Simulation summary

r2SCAN with half a core hole run on amorphous In-Ga-Zn-O (In:Ga:Zn = 2:1:2), O atom (neighbours Ga at 1.87 Å (which has 5 O), Zn at 1.97 Å (4 O), In at 2.23 Å (5 O), In at 2.31 Å (6 O); 2.96 Å from the defect) at an O vacancy (charge 0; the missing O was bonded to 2 In and 2 Zn; nearest metals Zn at 1.6 Å, Zn at 1.7 Å, In at 1.9 Å, In at 2.6 Å and Ga at 3.4 Å) (remark: such values missed their lab check; a learned potential made the glass) finished: O K-edge absorption onset shift relative to the same atom without the defect = -0.31 eV, O K-edge absorption centroid shift relative to the same atom without the defect = 0.16 eV